formula & system & method & remark & energy of the transition state relative to the neutral passivated site alone and H2O in the gas [eV] \\
\hline
Si(001)/SiO2 interface & Si dangling bond (backed by three Si, a centre of the Pb family) near the interface, 0.9 Å into the Si from interface 1, total charge 0, reaction: Si-F + H2O → Si-OH + HF & r²SCAN+rVV10 & one path at one site in one model; not checked against measurements & 0.87 \\
SiO2 on Si0.75Ge0.25(110) with the in-plane lattice parameter of the Si0.75Ge0.25 fixed to that of Si & Si dangling bond (backed by three Si, a centre of the Pb family) near the interface, 0.7 Å into the Si0.75Ge0.25 from interface 2, total charge 0, reaction: Si-H + H2O → Si-OH + H2 & r²SCAN+rVV10 & one path at one site in one model; the bonds that change differ from those named; not checked against measurements & 1.49 \\